Formula  Symmetry  Functional  Remark  Energy of mixing from K2YScTe4 and Na2YScTe4 in the P2/m structure [meV/atom]
KNaYScTe4  P2/m  rSCAN  doubtful: it includes the strain energy of another functional's geometry  20.50